Calculated properties

Crystal  System  Method  Remark  EB, positive when bound, relative to interstitial H 5.5 Å deep in amorphous La2O3, EF = E_VBM of amorphous La2O3 [eV]  Hydrogen binding energy with respect to interstitial H 5.5 Å into amorphous La2O3 (positive = bound), Fermi level in the middle of the amorphous La2O3 band gap [eV]
oxygen vacancy with incorporated hydrogen near the interface between amorphous La2O3 and the amorphous SiO2 beneath it  1.8 Å deep in a-La2O3, measured from interface 1  r2SCAN  one site in one model; the defect moves or rebonds away from this site; a lower structure may be missing; the passivant doesn't stay bonded at the defect; includes a wider rearrangement of the stack; an unsure charge correction; not checked against measurements  -0.39  -0.39